## orthorhombic Ti3Co3Al (No. 63)
r²SCAN with the coupling to phonons results
electronic specific heat coefficient γ calculated with r2SCAN: 13.81 mJ/(mol K²)

## tetragonal PrAg2Si2 (No. 139)
r2SCAN results
λ⟨ω²⟩: 139.1 meV²
ω_log (r2SCAN, with any SOC correction): 18.0 meV

## HfTe4 (P4/mcc)
r²SCAN+rVV10 results
formation energy: -0.6 eV/atom

## orthorhombic Au5ZnIn (No. 63)
r2SCAN results
elastic shear modulus: 25 GPa
E-modulus: 71 GPa